Simulation summary

Q: What does HSE06 give for the Ti-Ta compound Ti₅Ta (P6̄2m, #189)?
A: The density of states N(E) averaged over approximately E_F ± 0.2 eV is 0.954 states/eV per atom.

Q: What does BLYP give for the Co-Rh-Al compound Co₂RhAl₃ (Cmmm, #65) (at the lattice parameters of Ru₂RhAl₃)?
A: The density of states N(E) averaged over approximately E_F ± 0.2 eV is 0.628 states/eV per atom.

Q: What does optB88-vdW give for the titanium platinum telluride TiPtTe₄ (P3̄m1, #164)?
A: The density of states N(E) averaged over approximately E_F ± 0.2 eV is 0.474 states/eV per atom.

Q: What does LDA give for the Zn-Ga-Sn compound Zn₅GaSn (P4/mmm, #123)?
A: The density of states N(E) averaged over approximately E_F ± 0.2 eV is 0.332 states/eV per atom.

Q: What does LDA give for MgCrO2 (P4/mmm) (remark: not the ground state)?
A: The density of states N(E) averaged over approximately E_F ± 0.2 eV is 0.319 states/eV per atom, the Fermi-surface average of v_F is 4.414 10⁵ m/s, the spin polarization ratio near the Fermi energy is 40.75 % and the largest on-site spin moment is 3.163 μ_B.

Task: estimate the r²SCAN+SOC result for the Ba-Au-Al compound Ba₂AuAl₂ (R3̄m, #166) (remark: doubtful).
Answer: density of states N(E) averaged over approximately E_F ± 0.2 eV 0.896 states/eV per atom

Task: estimate the HSE06 result for Sc2GeSb (R-3m) (on the lattice of Sc2SnSb).
Answer: density of states N(E) averaged over approximately E_F ± 0.2 eV 0.444 states/eV per atom and Fermi-surface average of v_F 5.932 10⁵ m/s

Q: What does vdW-DF-cx give for HfTaS₃Se (P3m1, #156)?
A: The density of states N(E) averaged over approximately E_F ± 0.2 eV is 0.400 states/eV per atom.

Q: What does r2SCAN give for the strontium calcium bromide SrCaBr₂ (R3̄m, #166)?
A: The density of states N(E) averaged over approximately E_F ± 0.2 eV is 0.560 states/eV per atom and the Fermi-surface average of v_F is 3.170 10⁵ m/s.

Q: What does HSE06 give for the lanthanum lutetium scandium oxide La₆LuScO₂ (Fm3̄m, #225)?
A: The density of states N(E) averaged over approximately E_F ± 0.2 eV is 0.674 states/eV per atom.

Task: estimate the r2SCAN result for LiAgPtSn (F-43m) (on the lattice of LiMgPtSn).
Answer: density of states N(E) averaged over approximately E_F ± 0.2 eV 0.302 states/eV per atom and Fermi-surface average of v_F 10.85 10⁵ m/s

Q: What does AM05 give for the Sr-Mg-In-Zn compound SrMgInZn (R3m, #160) (at the lattice parameters of SrMgAgZn)?
A: The density of states N(E) averaged over approximately E_F ± 0.2 eV is 0.608 states/eV per atom and the Fermi-surface average of v_F is 4.925 10⁵ m/s.

Q: What does AM05 give for the Y-Cu-Zn compound Y₃CuZn₂ (P4/mmm, #123)?
A: The density of states N(E) averaged over approximately E_F ± 0.2 eV is 0.993 states/eV per atom.

Q: What does optB88-vdW give for the Mg-Mo-Rh compound MgMo₂Rh₃ (P4/mmm, #123)?
A: The density of states N(E) averaged over approximately E_F ± 0.2 eV is 0.666 states/eV per atom.

Q: What does r2SCAN give for the Pd-Cu compound PdCu (R3̄m, #166)?
A: The density of states N(E) averaged over approximately E_F ± 0.2 eV is 0.441 states/eV per atom, the Fermi-surface average of v_F is 6.528 10⁵ m/s, the intraband plasma frequency ω_p (isotropic average) is 6.717 eV, the ab-plane unscreened plasma frequency is 7.004 eV, the Drude plasma energy ħω_p along the c axis is 6.101 eV and the product of resistivity and electron mean free path, averaged over directions is 8.383 10⁻¹⁶ Ω m².

Q: What does PBEsol give for the Ti-Pt-Cu-Al compound TiPtCuAl (F4̄3m, #216)?
A: The density of states N(E) averaged over approximately E_F ± 0.2 eV is 0.395 states/eV per atom, the Fermi-surface average of v_F is 2.594 10⁵ m/s, the polycrystalline shear modulus in the Voigt-Reuss-Hill approximation is 45.09 GPa, the Hill Young's modulus E_H is 124.8 GPa, the elastic modulus C11 is 195.6 GPa and the elastic modulus C12 is 171.4 GPa.

Task: estimate the rVV10 result for Ti3Te2 (I4/mmm).
Answer: density of states N(E) averaged over approximately E_F ± 0.2 eV 0.904 states/eV per atom, polycrystalline shear modulus in the Voigt-Reuss-Hill approximation 29.89 GPa, Hill Young's modulus E_H 74.83 GPa, elastic modulus C11 142.5 GPa, elastic modulus C12 61.27 GPa and elastic modulus C13 14.01 GPa

Q: What does PBEsol give for D03 WTa₃?
A: The density of states N(E) averaged over approximately E_F ± 0.2 eV is 1.014 states/eV per atom, the Fermi-surface average of v_F is 6.408 10⁵ m/s, the intraband plasma frequency ω_p (isotropic average) is 8.559 eV and the product of resistivity and electron mean free path, averaged over directions is 4.895 10⁻¹⁶ Ω m².

Task: estimate the SCAN result for strontium digermanide (R3̄m, #166).
Answer: density of states N(E) averaged over approximately E_F ± 0.2 eV 0.142 states/eV per atom

Task: estimate the vdW-DF-C09 result for the yttrium gold zinc silicide Y₂AuZnSi₂ (P6̄m2, #187).
Answer: density of states N(E) averaged over approximately E_F ± 0.2 eV 0.634 states/eV per atom

Q: What does LDA give for Sr2CoRuFe2Si4 (C222)?
A: The density of states N(E) averaged over approximately E_F ± 0.2 eV is 0.620 states/eV per atom.

Q: What does PBEsol give for the cobalt hafnium niobium silicide Co₄HfNbSi₄ (Cmmm, #65) (at the lattice parameters of Co₄HfZrSi₄)?
A: The density of states N(E) averaged over approximately E_F ± 0.2 eV is 0.540 states/eV per atom.

Task: estimate the rSCAN result for BaAgZnAs2 (I-4m2) (on the lattice of BaCuZnAs2).
Answer: density of states N(E) averaged over approximately E_F ± 0.2 eV 0.373 states/eV per atom

Task: estimate the PBEsol+U result for anti-ThCr2Si2-type BiGd₂O₂ (+1% [001] uniaxial strain).
Answer: density of states N(E) averaged over approximately E_F ± 0.2 eV 0.125 states/eV per atom, spin polarization ratio near the Fermi energy -0.81 % and largest on-site spin moment 6.856 μ_B